Computed values

| crystal | symmetry | method | result |
|---|---|---|---|
| AgNiSc2 | P4/mmm | r2SCAN | average volume per atom 18 Å³/atom |
| Br4CoCsTl | P21/m | r2SCAN+U+rVV10 | shortest Co–Br distance 2.40 angstrom; shortest Tl–Br distance 3.27 angstrom; shortest Cs–Br distance 3.53 angstrom |
| C15H14BrNO4 | P1 | r2SCAN+rVV10 | electron effective mass m* 6.30 m₀ |
| Sr3Pd4Al2 | C2/m | r2SCAN | CIELAB lightness 80; color coordinate a* 4; b* (CIELAB color) 12; C* 13 |